Computed values

formula & symmetry & case & method & remark & result \\
\hline
CN$_{4}$Sn$_{2}$ & Aea2, orthorhombic & - & r²SCAN+D3(BJ) & doubtful: it includes the strain energy of another functional's geometry & enthalpy of formation 0.23 eV/atom \\
MgHgTe2 & P-4m2 & +0.5% biaxial strain in the (001) plane & DFT (PBEsol) & - & lowest Γ-point phonon frequency excluding acoustic modes (imaginary reported as negative) 29.74 1/cm \\
CaK$_{2}$MgP$_{2}$ & P-4m2, tetragonal & - & DFT (PBEsol) & - & polarization-averaged long-wavelength refractive index 2.433 \\
As$_{2}$BaCu$_{2}$Sr & P-3m1, trigonal & - & DFT (r2SCAN) & - & atomic volume 23.7 Å³ per atom \\
Cu2HgTiS4 & I-42m & - & DFT (r2SCAN) & without LO-TO splitting & highest optical phonon frequency at Γ 408 1/cm \\
RbSbZn & P6$_{3}$/mmc, hexagonal & - & RS-DDH+SOC & - & computed bandgap 0.91 eV \\
VIr3 & Pm-3m & +1.5% uniaxial strain along [001] & hybrid DFT (HSE06) & - & electronic density of states near the Fermi level (within about 0.2 eV) 0.347 states/eV per atom; mean carrier speed at the Fermi energy 6.492 10⁵ m/s; E$_{strained}$ − E$_{unstrained}$ 4.475 meV per atom; σ (uniaxial, tension positive) 7.081 GPa \\
CaMgPSbSr & Cmc2$_{1}$, orthorhombic & - & DFT (r2SCAN) & - & ε(0) 14.4 \\
S$_{4}$SeTeZn$_{6}$ & Cm, monoclinic & - & GLLB-SC & - & directional harmonic mean hole mass ⟨1/m$_{h}$*⟩⁻¹ 0.445 m0 \\
Pt3Au2Cu & P-3m1 & - & HSEsol & - & electronic density of states near the Fermi level (within about 0.2 eV) 0.338 states/eV per atom \\
BiO$_{3}$Sc & Cc, monoclinic & - & DFT (PBEsol) & - & mean electronic dielectric constant ε$_{∞}$ 5.979; polarization-averaged long-wavelength refractive index 2.445 \\
AlHg$_{2}$I$_{4}$In & P1, triclinic & ε$_{biax}$ = +2.25% in the (001) plane & DFT-LDA & - & computed direct gap E$_{g}$,dir 1.540 eV \\